Computed values

compound, symmetry, theory, result
Ca2Pd4ZnSi3 (calcium palladium zinc silicide), P-4m2, r2SCAN meta-GGA, unsigned quadrupole coupling constant (QCC) of Zn 8.27 MHz; highest Zn NQR frequency 2.48 MHz
La2MnRh3Sb4 (lanthanum manganese rhodium antimonide), P-4m2, r2SCAN meta-GGA, Rh 4d orbital occupancy per atom 8.5; occupied Rh 4d band center relative to the Fermi level -2.57 eV; Sb 5s orbital occupancy per atom 1.5; occupied Sb 5s band center relative to the Fermi level -10.14 eV; Sb 5p orbital occupancy per atom 3.4; occupied Sb 5p band center relative to the Fermi level -3.69 eV
Al2Li2Te3Se, C2, HSE06 hybrid DFT, computed band gap 3.13 eV
Y-Ga compound YGa4, P21/m, r2SCAN meta-GGA, volume-normalized absorption cross section of a small nanosphere in water (400–700 nm) 9.7 μm²/μm³; volume-normalized absorption cross section of a small nanosphere in water (700–1350 nm) 3.4 μm²/μm³
BaVNiP2 (barium vanadium nickel phosphide), I-4m2, r2SCAN meta-GGA, net magnetic moment μ 0.21 μ_B/atom
LaRh2SnAs, P4/nmm, HSE06 hybrid DFT, computed fundamental gap including spin–orbit effects 0.00 eV
Nb4InAlC2 (niobium indium aluminum carbide), P-6m2, r2SCAN meta-GGA, Al 3p orbital occupancy per atom 2.1; occupied Al 3p band center relative to the Fermi level -2.95 eV; C 2p orbital occupancy per atom 3.1; occupied C 2p band center relative to the Fermi level -4.73 eV
Ta-Mo compound Ta13Mo3, Amm2, r2SCAN meta-GGA, average Bader charge of Ta 0.12 e; average Bader charge of Mo -0.52 e
Mg-Pd-Al compound Mg2Pd5Al, Pbam, r2SCAN meta-GGA, ε2 at 3 eV excluding the intraband (Drude) term 9.2; ε2 at 5 eV excluding the intraband (Drude) term 5.4
Pd-Pt-Au compound Pd9Pt2Au, P4/mmm, r2SCAN meta-GGA, Pd 4d orbital occupancy per atom 9.3; occupied Pd 4d band center relative to the Fermi level -2.53 eV; Pt 5d orbital occupancy per atom 8.9; occupied Pt 5d band center relative to the Fermi level -2.96 eV; Au 5d orbital occupancy per atom 9.7; occupied Au 5d band center relative to the Fermi level -4.06 eV
Ca-Pd-Bi compound Ca2Pd2Bi3, C2/m, r2SCAN+rVV10, ε1 at 633 nm -4.1; imaginary part of the dielectric function at 633 nm 18
TcTl2Br5Cl, I4mm, r2SCAN+rVV10, magnitude of the spin contribution to the technetium magnetic moment in the presence of SOC 2.03 Bohr magnetons
LiYZn2Ge2 (lithium yttrium zinc germanide), P-3m1, r2SCAN meta-GGA, average volume per atom 17.6 Å3/atom
C4H12F10N2Th2, P21/c, HSE06 hybrid DFT, computed band gap 9.06 eV
BaLa5S6, C2/m, r2SCAN+rVV10, La–S nearest-neighbor distance 2.89 angstrom; Ba–S nearest-neighbor distance 3.05 angstrom
Ba-Cu-Ga compound Ba3Cu4Ga2, C2/m, r2SCAN meta-GGA, ε2 at 0.5 eV excluding the intraband (Drude) term 61; ε2 at 0.75 eV excluding the intraband (Drude) term 39; ε2 at 1 eV excluding the intraband (Drude) term 30; ε2 at 1.25 eV excluding the intraband (Drude) term 22; ε2 at 1.5 eV excluding the intraband (Drude) term 19; ε2 at 2 eV excluding the intraband (Drude) term 12
Mg2AgAu4In, R-3m, r2SCAN meta-GGA, average volume per atom 18.0 Å3/atom
MoNaO3F, P21/m, r2SCAN meta-GGA, Mo–O nearest-neighbor distance 1.69 angstrom; Mo–F nearest-neighbor distance 2.12 angstrom; Na–F nearest-neighbor distance 2.30 angstrom
Y2MgAg6, C2/m, r2SCAN meta-GGA, E_form -0.20 eV/atom
K3BiNp2Se6, C2/m, r2SCAN+rVV10, Np 5f orbital occupancy per atom 4.2; normalized first moment of the occupied Np 5f projected density of states about the VBM -0.42 eV; Se 4p orbital occupancy per atom 4.8; normalized first moment of the occupied Se 4p projected density of states about the VBM -2.66 eV
Sc-Ru-Ga compound Sc2Ru2Ga, Immm, r2SCAN meta-GGA, ε2 at 0.5 eV excluding the intraband (Drude) term 45; ε2 at 0.75 eV excluding the intraband (Drude) term 33; ε2 at 1 eV excluding the intraband (Drude) term 37; ε2 at 1.25 eV excluding the intraband (Drude) term 34; ε2 at 1.5 eV excluding the intraband (Drude) term 28; ε2 at 2 eV excluding the intraband (Drude) term 20
Zr3Ni4Si4 (zirconium nickel silicide), Immm, r2SCAN meta-GGA, E_form -0.91 eV/atom
YSc2In3Se6 (yttrium scandium indium selenide), C2/m, HSE06 hybrid DFT, computed direct band gap 1.25 eV; computed fundamental gap including spin–orbit effects 0.71 eV
CsZr2(AsO4)3, R-3c, r2SCAN meta-GGA, B0 90 GPa
CaMgCdF6 (calcium magnesium cadmium fluoride), P42nm, r2SCAN meta-GGA, electric field gradient (EFG) Vzz at calcium nuclei 2.36 ×10²¹ V/m²; asymmetry parameter η of the Ca EFG tensor 0.09; unsigned quadrupole coupling constant (QCC) of Ca 2.33 MHz; highest Ca NQR frequency 0.499 MHz; electric field gradient (EFG) Vzz at magnesium nuclei 0.62 ×10²¹ V/m²; asymmetry parameter η of the Mg EFG tensor 0.47
Ti2V4Al3N3 (titanium vanadium aluminum nitride), C2/c, r2SCAN meta-GGA, net magnetic moment μ 0.00 μ_B/atom
SrCdCl4, I41/a, r2SCAN+SOC, SOC-induced valence-band spin splitting 0.00 meV; valence-band spin-splitting coefficient α 0.00 eV Å; spin splitting of the conduction band 0.00 meV; conduction-band spin-splitting coefficient α 0.00 eV Å
La6IrS5, C2/m, r2SCAN+rVV10, perceptual lightness L* 48; a* 17; color parameter b* -18; CIELAB chroma 25
Ti-Mn-Co-Pt compound TiMnCoPt, F-43m, r2SCAN meta-GGA, average atomic basin volume of titanium from Bader analysis 9.3 Å^3; average atomic basin volume of manganese from Bader analysis 11.0 Å^3; average atomic basin volume of cobalt from Bader analysis 14.0 Å^3; average atomic basin volume of platinum from Bader analysis 22.4 Å^3
Ru5Ta2B2As, P4/mbm, r2SCAN meta-GGA, E_form -0.54 eV/atom
AuZr6N4 (gold zirconium nitride), Cmcm, r2SCAN meta-GGA, Au 5d partial density of states at the Fermi level per eV per Au atom 0.13; Zr 4d partial density of states at the Fermi level per eV per Zr atom 0.53; N 2p partial density of states at the Fermi level per eV per N atom 0.10
CdZnO2 (cadmium zinc oxide), P-4m2, r2SCAN meta-GGA, second-order elastic constant C11 176 GPa; second-order elastic constant C12 79.3 GPa; second-order elastic constant C13 120 GPa; second-order elastic constant C33 153 GPa; second-order elastic constant C44 36.2 GPa; second-order elastic constant C66 11.6 GPa